Ti5Ga4 [P63/mcm], Pb substituting for Ga (9-fold site), 1 in 16 by DFT-r2SCAN -> lattice constant a 7.866 Å, lattice constant c 5.439 Å, mean distance from the doped site to its 9 nearest neighbours 2.932 Å, change in volume per atom 1.977 %
cubic perovskite CaTiO$_3$ by DFT-PBEsol -> lattice constant a 3.841 Å, density 3.983 g/cm³, mean distance to the nearest neighbour 2.080 Å, mean distance from Ca to its 12 nearest neighbours 2.716 Å [experiment: a = 3.85 Å (cubic perovskite, pseudocubic); CaTiO3 (Pnma): density 4 g/cm³]
Ti$_3$MoSi$_2$C$_6$ (100) surface [C2], 14.5 Å film by r2SCAN+D3(BJ)-ATM -> density of states within about 0.2 eV of the Fermi level 0.293 states/eV per atom
TiSnO$_4$ (010) surface [Cmmm], 13.4 Å film by DFT (LDA) -> electron affinity 5.8 eV
InAlO$_3$ [R3c] by SevenNet-l3i5 (machine-learned potential) -> shear modulus (Hill average) 91.96 GPa, Young's modulus (Hill average) 233.2 GPa, elastic constant C11 346.7 GPa, elastic constant C12 144.8 GPa, elastic constant C13 82.48 GPa, elastic constant C33 238.8 GPa
Ge$_2$Si [P-1], Sn$_{Ge}$ (site 3 of 4), 1 in 16 by GFN1-xTB (tight binding) -> computed gap between filled and empty levels 0.083 eV
Zn$_2$NCl [P3m1], neutral V$_{Cl}$, under +2% of biaxial strain in the (0001) plane (on the ordered crystal's own axes), 36-atom cell, from the pure elements by PBE+D3(BJ) -> formation energy 2.8 eV
Al$_3$InPAs$_3$ [Amm2] by HSEsol -> computed widest gap near the Fermi level 1.966 eV, computed gap between filled and empty levels 1.966 eV
RbYF4 [R-3m] by DFT-PBEsol -> lattice constant a 3.991 Å, lattice constant c 21.78 Å
PtAu [P4/mmm] by DFT (LDA) -> density of states within about 0.4 eV of the Fermi level 0.782 states/eV per atom
PtNiCuZn (110) surface [Pmm2], 6.5 Å film by DFT-PBE -> surface energy 1.3 J/m2
ordered Ta$_{0.5}$Nb$_{0.5}$C [P-6m2], neutral B$_{i}$, 48-atom cell by DFT-r2SCAN -> density of states within about 0.4 eV of the Fermi level 0.355 states/eV per atom